Calculated properties

Task: estimate the r²SCAN result for rhenium at a substitutional site (ReIr) in face-centered cubic iridium (remark: the same calculation in PBEsol missed its lab check).
Answer: principal value of the isotropic elastic dipole tensor, P (positive = expansive) 0.7 eV